Calculated properties

| compound | space group | case | method | remark | result |
|---|---|---|---|---|---|
| RuCoPtSi6 | Imm2 | +1% biaxial strain in the (100) plane, other dimensions held | GGA-PBE | - | D(E) averaged from about 0.2 eV below to about 0.2 eV above EF 0.386 states/eV per atom; E(ε) − E(0) 3.129 meV/atom; mean in-plane normal stress in the tension-positive convention 3.421 GPa |
| Heusler Ni2MnSi | - | - | GGA-PBE | - | D(E) averaged from about 0.2 eV below to about 0.2 eV above EF 0.687 states/eV per atom; average Fermi velocity 3.938 10⁵ m/s; spin polarization near EF -28.70 %; largest local spin magnetic moment μ_spin 3.216 μB |
| AuCuSn8 | C222, #21 | - | vdW-DF-cx | doubtful | D(E) averaged from about 0.2 eV below to about 0.2 eV above EF 0.468 states/eV per atom |
| PtNiSi2 | Pmc2_1, #26 | (010)-plane biaxial strain: +2%, cell clamped out of plane | GGA-PBEsol | - | D(E) averaged from about 0.2 eV below to about 0.2 eV above EF 0.242 states/eV per atom |
| SrCaRu2O6 | I-42m, #121 | biaxial ε∥ = -0.8%, (001) plane | GGA-PBEsol | - | D(E) averaged from about 0.2 eV below to about 0.2 eV above EF 0.539 states/eV per atom; spin polarization near EF -22.49 %; largest local spin magnetic moment μ_spin 0.886 μB; E(ε) − E(0) 1.396 meV/atom; mean in-plane normal stress in the tension-positive convention -2.506 GPa |
| ZrMoN2 | R-3m, #166 | lattice fixed to that of TiMoN2 | GGA-PBEsol | - | D(E) averaged from about 0.2 eV below to about 0.2 eV above EF 0.409 states/eV per atom; average Fermi velocity 6.444 10⁵ m/s |
| ordered CuIn0.5Al1.5 | Fmm2, #42 | - | LDA | - | D(E) averaged from about 0.2 eV below to about 0.2 eV above EF 0.351 states/eV per atom |
| ZrNbN2 | P4/mmm | +1% biaxial strain in the (001) plane, other dimensions held | GGA-PBEsol | - | D(E) averaged from about 0.2 eV below to about 0.2 eV above EF 0.448 states/eV per atom; E(ε) − E(0) 4.884 meV/atom; mean in-plane normal stress in the tension-positive convention 7.035 GPa |
| Fe2CoNiB4 | Pm | -1% biaxial strain in the (001) plane | vdW-DF | - | D(E) averaged from about 0.2 eV below to about 0.2 eV above EF 0.488 states/eV per atom; spin polarization near EF -54.55 %; largest local spin magnetic moment μ_spin 0.946 μB |
| CoNi3Ge2Si2 | P4mm, #99 | -0.8% [001] uniaxial strain | SCAN | - | D(E) averaged from about 0.2 eV below to about 0.2 eV above EF 0.195 states/eV per atom |
| OsSi | Pm-3m | +4.5% shear strain between [110] and [001] | GGA-PBEsol | doubtful | D(E) averaged from about 0.2 eV below to about 0.2 eV above EF 0.128 states/eV per atom; E(ε) − E(0) 6.829 meV/atom |
| ZrTi2VSi4 | Pmmm, #47 | under 3 GPa pressure | r2SCAN+D3(BJ)-ATM | - | D(E) averaged from about 0.2 eV below to about 0.2 eV above EF 0.523 states/eV per atom |
| BaFe2P2 | I4/mmm, #139 | - | r²SCAN | - | D(E) averaged from about 0.2 eV below to about 0.2 eV above EF 0.486 states/eV per atom |
| MgAg2 | Cmcm, #63 | under 12 GPa pressure | PW91 | - | D(E) averaged from about 0.2 eV below to about 0.2 eV above EF 0.296 states/eV per atom |
| BaNi2As2 | C2/m, #12 | - | PBE+SOC | - | D(E) averaged from about 0.2 eV below to about 0.2 eV above EF 0.695 states/eV per atom |
| Mg2HgZnO4 | P4/mmm | - | revTPSS | - | D(E) averaged from about 0.2 eV below to about 0.2 eV above EF 0.099 states/eV per atom |